With HSE06 on r²SCAN geometries, we obtain for an O atom (bonded to 2 Ga and 1 Zn; 3.01 Å from the defect) at an O vacancy (charge 0; the missing O was bonded to 2 Ga and 1 Zn; nearest metals Ga at 1.5 Å, Ga at 1.8 Å, Ga at 3.2 Å, Zn at 3.3 Å and Zn at 3.4 Å) in a-InGaZnO (In:Ga:Zn = 1:1:2) (remark: such values missed their lab check; a learned potential made the glass; includes a lasting rearrangement of the glass) a ¹⁷O quadrupolar coupling constant C_Q of -4.32 MHz.